First-principles data

- InGaCu2O4 (P-3m1): PBEsol (remark: doubtful) hole mass (harmonic mean over directions) 2.894 m_e
- GeS, sheet: PBE electron affinity 3.35 eV
- BiIn3 (Fm-3m): PET-OMat-S (machine-learned potential) elastic constant C11 17.52 GPa, elastic constant C12 32.06 GPa, elastic constant C44 -3.51 GPa
- Mn (Im-3m), pressurized to 3 GPa: PBEsol lattice constant a 2.747 Å, density 8.799 g/cm³, mean distance to the nearest neighbour 2.379 Å, shortest distance from Mn to its first shell of neighbours 2.379 Å, longest distance from Mn to its first shell of neighbours 2.379 Å, change in volume -1.078 % [experiment: Mn (α, A12, I-43m) at ambient pressure: density = 7.43 g/cm³ (293 K)]
- MgBaTe2O7 (Ama2), uniaxial [100] strain of +1.5%: r2SCAN longest distance from O to its first shell of neighbours 2.058 Å, mean transverse strain -0.491 %
- SnSi7C8 (P3m1): GFN1-xTB (tight binding) volume 11.5 Å³ per atom
- FeCo3PtNi3 (P-4m2): PBEsol density of states within about 0.2 eV of the Fermi level 1.112 states/eV per atom, spin polarisation near the Fermi level -60.31 %, largest spin moment on one atom 2.634 μB
- Hf2CaBaO6 (P4/mmm), pressurized to 3 GPa: optB88-vdW calculated smallest direct gap 3.679 eV
- rutile (TiO2), uniaxial [001] strain of -1.6%: r2SCAN (remark: doubtful) mean electron mass 0.85 electron masses [experiment: unstrained TiO2 (anatase, I41/amd): electron mass = 1 m_e (single crystal)]
- PbSc2Se4 (Pnma), fixed Sc2PbS4 cell: r²SCANh calculated smallest direct gap 2.076 eV
- orthorhombic ZnSiN2 (Pna21), at 5 GPa: HSE06@PBE calculated band gap 5.08 eV
- W2TaN3 (P-6m2), uniaxial [0001] strain of +1%: CHGNet 0.3.0 (machine-learned potential) volume 10.6 Å³ per atom
- argutite (GeO2), biaxially strained by +0.75% in the (001) plane: PBE lattice constant a 4.520 Å, lattice constant c 2.895 Å, density 5.875 g/cm³, mean distance to the nearest neighbour 1.899 Å, shortest distance from Ge to its first shell of neighbours 1.899 Å, longest distance from Ge to its first shell of neighbours 1.967 Å [experiment: unstrained GeO2 (C4 (rutile) type, P42/mnm): a = 4.4, c = 2.87 Å; unstrained GeO2 (α, tetragonal, P42/mnm): density = 6.239 g/cm³ (293 K)]
- AlAuO2 (P4/mmm): r²SCAN+D3(BJ) (remark: doubtful: the average over energy may be far from the value at the Fermi level itself, and can even change the other way) density of states within about 0.2 eV of the Fermi level 0.397 states/eV per atom
- Ge2Ga2S5 (P-3m1): LDA energy of formation -0.54 eV per atom
- AlGa3In2As6 (P3m1): PBEsol bulk modulus 62 GPa